Simulation summary

Al$_{3}$As$_{2}$Bi (space group No. 119) by PBEsol → mean atomic volume 25.6 Å3/atom
BiSb3Se3Te3 (space group Cm) by PET-MAD-S 1.6+D3(BJ) (machine-learned potential) → mean atomic volume 30.3 Å3/atom
ordered SnS$_{1.5}$Se$_{0.5}$ (space group No. 11) by r2SCAN+D3(BJ) → mean atomic volume 23.9 Å3/atom
MgZnSSe (space group No. 8) by PET-MAD-S 1.6 (machine-learned potential) → mean atomic volume 22.7 Å3/atom
SnSb$_{2}$Se$_{2}$Te$_{2}$ (space group No. 160) by PBE+D3(BJ) → mean atomic volume 28.9 Å3/atom
In2GaPAs2 (space group Imm2) by MACE-MPA-0 (machine-learned potential) → mean atomic volume 26.5 Å3/atom
SnGeSi$_{2}$O$_{8}$ (space group No. 1) by SevenNet-0+D3(BJ) (machine-learned potential) → mean atomic volume 14.7 Å3/atom
ordered Ge$_{0.5}$Si$_{0.5}$O$_{2}$ (space group No. 5) by PBEsol → mean atomic volume 15.8 Å3/atom
Al$_{6}$As$_{2}$PSb$_{3}$ (space group No. 8) by PET-OMat-S (machine-learned potential) → mean atomic volume 26.3 Å3/atom
Na7LiB4O10 (space group P1) by PBE → mean atomic volume 11.6 Å3/atom
ordered Be$_{5}$Hf$_{0.5}$Zr$_{0.5}$ (space group No. 191) by r2SCAN → mean atomic volume 10.3 Å3/atom
Hf$_{3}$MoW$_{2}$N$_{6}$ (space group No. 189) by r2SCAN → mean atomic volume 10.8 Å3/atom